Calculated properties

Ru diffusion along the coincidence interface of Rh(111) with Ta-terminated WC-type TaN(0001), 16:13 coincidence cell, rotation angle 13.9°, TaN strained by 1.5% and 1.5%
functional: RPBE
remark: the same calculation in r2SCAN missed its lab check; an idealized interface; not relaxed in its magnetic state
activation energy difference relative to bulk diffusion, along the easiest direction: -0.97 eV
Qgb,min − Q_bulk + E_seg: -0.90 eV

hydroxylated α-cristobalite SiO2(101) (single silanols, 4.9 OH/nm²), band of the O-H stretch of weakly hydrogen-bonded OH bonded to Si (the lower in wavenumber of 2 such; 2 modes per cell) at the reacting site before the step O-H* + MoCl5 → O-MoCl4* + HCl, slab model with a cell area of 1.6 nm²
functional: PBEsol
mean bond distance of the stretching bonds: 0.985 Å

Ge, indium–vacancy pair, μ_tot(q = 0) = 1 μB, μ_tot(q = -1) = 0 μB
functional: HSE06
remark: it has rearranged away from the named sites; a lower electronic state was found; the spin is unsure; depends on the cell's size; such energies were too low in their lab check
Eem for electron capture at q = 0 (vertical, if radiative): 0.64 eV
vertical defect-to-conduction-band transition energy, initial charge -1: 0.68 eV
vertical PL energy, valence band hole captured by the defect at q = -1: 0.11 eV
vertical excitation energy from the VBM to the defect level, initial charge state 0: 0.15 eV

O substituting for N at the Σ7 (21-30) twin boundary in WC-type TaN, solute on the N site 2.4 Å away from the interface plane, boundary area of 0.90 nm² per solute atom
functional: r2SCAN
remark: not checked against measurements
energy change on moving the solute from a substitutional site in bulk TaN to the segregation site: -0.86 eV

O at the coincidence interface of Cu(111) with two sheets of 2H-MoS2, solute coverage 1 atom per 1.04 nm², 19:12 coincidence cell, 6.6° rotation, MoS2 strained -0.2% and -0.2%
functional: r2SCAN+rVV10
remark: not checked against measurements; an idealized interface, with no sites tried inside the MoS2
segregation energy at the most stable site, relative to an interstitial site in bulk Cu (negative = favorable segregation): -0.90 eV

HfZrO4 in Pc, pair made of a vacancy on the oxygen sublattice and a lanthanum substitutional on zirconium, O site, 1 Hf + 2 Zr neighbours at a mean 2.11 Å, net moment 0 μB at charge -1 and 1 μB at charge -2
functional: HSE06
remark: one charge is never the lowest (negative U); such barriers missed their lab check, and real ones can be far lower
Eb,n (classical, CC diagram, q = -1 before capture): 0.05 eV
electron capture barrier from Marcus theory (initial charge state -1): 0.06 eV

gaseous MnCp(CO)(PF3), name: carbonyl(cyclopentadienyl)(trifluorophosphine)manganese
functional: G0W0@ωB97X-D3(BJ)//ωB97X-D3(BJ)
remark: not checked against measurements; a ground state's spin is unsure
electron binding energy of occupied level 13, numbered downward from the highest with degenerate levels taken together: 14.2 eV
electron binding energy of occupied level 14, numbered downward from the highest with degenerate levels taken together: 15.3 eV
electron binding energy of occupied level 15, numbered downward from the highest with degenerate levels taken together: 15.5 eV
electron binding energy of occupied level 16, numbered downward from the highest with degenerate levels taken together: 15.6 eV
electron binding energy of occupied level 17, numbered downward from the highest with degenerate levels taken together: 15.8 eV
electron binding energy of occupied level 18, numbered downward from the highest with degenerate levels taken together: 17.0 eV

Ga_Si near the SiO2/Al0.25Ga0.75N polar-face interfaces, depth 5.8 Å in a-SiO2 from interface 2 with the N face (000-1) of Al0.25Ga0.75N, site with 4 O neighbours
functional: HSE06
remark: one site in one model; includes a wider rearrangement of the stack; involves a charge at which the stack's own anions bond to each other; this method missed its lab check; includes rebonding
1D configuration coordinate offset ΔQ, charge states +1/-1: 18.4 amu^½ Å

clean m-ZrO2(-111), F atom (bonded to Zr of the surface) of reacted hexafluorobutadiene (split into C4F4 (on O and Zr) and 2 × F (on Zr)), adsorbate coverage of 0.75 per nm²
functional: PBEsol ΔSCF on r2SCAN+rVV10 geometries
remark: not checked against measurements; other products may be lower
F 1s BE shift from gas-phase C4F6 F bonded to C with a 1.31 Å F–C bond: -5.91 eV

amorphous In-Ga-Zn oxide (In:Ga:Zn = 5:1:3), O atom (bonded to 2 In and 2 Zn; 2.98 Å from the defect) at interstitial H (charge -1; as H on metal; nearest metals Zn at 1.7 Å, In at 1.9 Å, Zn at 2.6 Å, In at 3.2 Å and In at 3.3 Å)
functional: LAK on r2SCAN geometries
remark: such values missed their lab check; a learned potential made the glass; usually not the lowest form at this charge; includes a lasting rearrangement of the glass
nuclear quadrupole coupling constant C_Q of ¹⁷O: -2.33 MHz

hydroxylated m-HfO2(-111) slab with 2.3 singly coordinated and 2.3 bridge-bonded OH groups per nm² of surface, O atom (bonded to C, and to Hf of the surface) of intact adsorbed HCHO, adsorbate coverage of 0.76 per nm²
functional: PBEsol ΔSCF on r2SCAN+rVV10 geometries
remark: its lab check passed, but had no case like this; a bond of the surface opens
BE(O 1s) relative to E_vac of the surface prior to adsorption (single-line experimental calibration): 535.91 eV
O 1s CLS relative to the substrate component: 0.57 eV

amorphous indium-gallium oxide (1:1 In:Ga), O atom (of a hydroxyl; neighbours In at 2.17 Å (which has 6 O), In at 2.40 Å (5 O), In at 2.47 Å (6 O); H at 0.972 Å; 0.97 Å from the defect) at an O vacancy holding two H (charge +2; as one H on metal and a hydroxyl; the missing O was bonded to 2 In and 1 Ga; nearest metals Ga at 1.8 Å, In at 2.3 Å, In at 2.9 Å, In at 3.7 Å and Ga at 3.7 Å)
functional: LAK on r2SCAN geometries
remark: such values missed their lab check; a learned potential made the glass
nuclear quadrupole coupling constant C_Q of ¹⁷O: -6.20 MHz
quadrupolar asymmetry: 0.52